- rutile titania, defect pair of a magnesium substitutional on titanium and hydrogen at an interstitial site (Mg_{Ti}–H_{i}), charge -1, C1 symmetry, local vibrational mode: the highest of 2, mainly a stretch of O-H: r2SCAN (remark: the perfect host has unstable modes in r2SCAN) share of the mode's kinetic energy (on the defect's H) 0.94, share of the mode's kinetic energy (on an O 0.97 Å from the defect's H) 0.06, angle of the motion from the c axis (for the defect's H) 89 degrees
- diamond-cubic germanium, substitutional sulfur (S_{Ge}), at the measured lattice, charge 0, C3v symmetry, local vibrational mode: the only one, 2-fold degenerate: r2SCAN (remark: the structure may be metastable in r2SCAN; may depend on the cell's size and k-points) share of the mode's kinetic energy (on the defect's S) 0.53, share of the mode's kinetic energy (on a Ge 2.39 Å from the defect's S, the highest in share of 3 such) 0.08, share of the mode's kinetic energy (on a Ge 2.39 Å from the defect's S, the 2nd highest in share of 3 such) 0.08, share of the mode's kinetic energy (on a Ge 2.39 Å from the defect's S, the 3rd highest in share of 3 such) 0.08
- ZB gallium(III) arsenide, nitrogen at an interstitial site (N_{i}), charge 0, C2v symmetry, local vibrational mode: the 3rd highest of 3, mostly of atoms other than the defect's N: r2SCAN (remark: may lie within the host's longitudinal optical band) share of the mode's kinetic energy (on a Ga 1.91 Å from the defect's N, the higher in share of 2 such) 0.25, share of the mode's kinetic energy (on a Ga 1.91 Å from the defect's N, the lower in share of 2 such) 0.25, share of the mode's kinetic energy (on an As 1.79 Å from the defect's N) 0.13
- monoclinic zirconium dioxide [P2_1/c], defect pair of a scandium substitutional on zirconium and a silicon substitutional on zirconium (Sc_{Zr}–Si_{Zr}), charge -1, C1 symmetry, local vibrational mode: the 3rd highest of 3, mainly a stretch of O-Si: r2SCAN share of the mode's kinetic energy (on the defect's Si) 0.36, share of the mode's kinetic energy (on an O 1.66 Å from the defect's Si) 0.29, share of the mode's kinetic energy (on an O 1.65 Å from the defect's Si) 0.15, share of the mode's kinetic energy (on an O 1.72 Å from the defect's Si) 0.06, share of the mode's kinetic energy (on an O 1.64 Å from the defect's Si) 0.04
- wurtzite gallium(III) nitride [P6_3mc], defect pair of a silicon substitutional on gallium and fluorine at an interstitial site (Si_{Ga}–F_{i}), charge 0, Cs symmetry, local vibrational mode: the 10th highest of 10 found about its light atoms, in a phonon gap: r2SCAN (remark: further local modes may be missing) share of the mode's kinetic energy (on the defect's F) 0.57, share of the mode's kinetic energy (on an N 1.83 Å from the defect's Si, the higher in share of 2 such) 0.07, share of the mode's kinetic energy (on an N 1.83 Å from the defect's Si, the lower in share of 2 such) 0.07, share of the mode's kinetic energy (on the defect's Si) 0.04, angle of the motion from the c axis (for the defect's F) 89 degrees
- zinc-blende GaP [F-43m], N on P's site next to Te on P's site, charge +1, Cs symmetry, local vibrational mode: the highest of 3, mainly a stretch of Ga-N: r2SCAN share of the mode's kinetic energy (on the defect's N) 0.92, share of the mode's kinetic energy (on a Ga 2.01 Å from the defect's N) 0.04, angle of the motion from a ⟨111⟩ direction (for the defect's N) 10 degrees
- CuAu-type InGaAs2, defect pair of a beryllium substitutional on gallium and hydrogen at an interstitial site (Be_{Ga}–H_{i}), In and Ga in alternate (001) planes (the real alloy is mostly random), charge 0, Cs symmetry, local vibrational mode: the 2nd highest of 6: r2SCAN (remark: the cell may be too small) share of the mode's kinetic energy (on the defect's Be) 0.85, share of the mode's kinetic energy (on the defect's H) 0.09, share of the mode's kinetic energy (on an As 2.23 Å from the defect's Be) 0.04, angle of the motion from the c axis (for the defect's Be) 38 degrees
- hexagonal La2O3 [P-3m1], N on O's site next to a vacancy of La, charge +2, at a 4-fold site of O, C1 symmetry, local vibrational mode: the highest of 3, mainly a stretch of O-N: r2SCAN share of the mode's kinetic energy (on the defect's N) 0.52, share of the mode's kinetic energy (on an O 1.25 Å from the defect's N) 0.39, share of the mode's kinetic energy (on an O 1.27 Å from the defect's N) 0.09, angle of the motion from the c axis (for the defect's N) 76 degrees
- C [Fd-3m], Sn on C's site next to interstitial H, charge +1, nearly C3v symmetry, local vibrational mode: the highest of 2, mainly a stretch of C-H: r2SCAN share of the mode's kinetic energy (on the defect's H) 0.93, share of the mode's kinetic energy (on a C 1.03 Å from the defect's H) 0.07, angle of the motion from a ⟨111⟩ direction (for the defect's H) 1 degrees
- bixbyite In2O3 [Ia-3], Si on In's site next to Ti on In's site, charge +2, C1 symmetry, local vibrational mode: the 5th highest of 5 found about its light atoms: r2SCAN share of the mode's kinetic energy (on a nearby Ti) 0.03
- h-BN [P63/mmc], N on B's site next to interstitial H, at the measured lattice, charge 0, Cs symmetry, local vibrational mode: the only one, mainly a stretch of N-H: r2SCAN share of the mode's kinetic energy (on the defect's H) 0.93, share of the mode's kinetic energy (on an N 1.00 Å from the defect's H) 0.07, angle of the motion from the c axis (for the defect's H) 73 degrees
- MgO [Fm-3m], N on O's site next to N on O's site, charge +2, D2h symmetry, local vibrational mode: the highest of 2, mainly a stretch of N-N: r2SCAN share of the mode's kinetic energy (on one of the defect's two N) 0.50, share of the mode's kinetic energy (on the other of the defect's two N) 0.50, angle of the motion from a ⟨110⟩ direction (for the other of the defect's two N) 0 degrees
- zinc-blende gallium antimonide [F-43m], defect pair of a beryllium substitutional on gallium and an antimony vacancy (Be_{Ga}–V_{Sb}), charge 0, Cs symmetry, local vibrational mode: the 2nd highest of 3, mainly a stretch of Sb-Be: r2SCAN share of the mode's kinetic energy (on the defect's Be) 0.95, share of the mode's kinetic energy (on a Sb 2.42 Å from the defect's Be) 0.03, angle of the motion from a ⟨111⟩ direction (for the defect's Be) 20 degrees
- zinc-blende indium(III) phosphide [F-43m], defect pair of a silicon substitutional on indium and an indium vacancy (Si_{In}–V_{In}), charge -1, C1 symmetry, local vibrational mode: the 2nd highest of 7: r2SCAN share of the mode's kinetic energy (on the defect's Si) 0.56, share of the mode's kinetic energy (on a P 2.32 Å from the defect's Si) 0.20, share of the mode's kinetic energy (on a P 2.34 Å from the defect's Si, the higher in share of 2 such) 0.11, share of the mode's kinetic energy (on a P 2.34 Å from the defect's Si, the lower in share of 2 such) 0.08, angle of the motion from a ⟨100⟩ direction (for the defect's Si) 19 degrees
- 4H-silicon carbide [P6_3mc], defect pair of a boron substitutional on silicon and oxygen at an interstitial site (B_{Si}–O_{i}), 4H polytype, charge 0, C1 but nearly Cs symmetry, local vibrational mode: the 2nd highest of 3: r2SCAN share of the mode's kinetic energy (on the defect's B) 0.49, share of the mode's kinetic energy (on a C 1.59 Å from the defect's B, the higher in share of 2 such) 0.21, share of the mode's kinetic energy (on a C 1.59 Å from the defect's B, the lower in share of 2 such) 0.19, angle of the motion from the c axis (for the defect's B) 90 degrees
- HfO2 [Pca21], Sc on Hf's site next to interstitial H, charge -2, C1 symmetry, local vibrational mode: the highest of 3: r2SCAN share of the mode's kinetic energy (on the defect's H) 0.98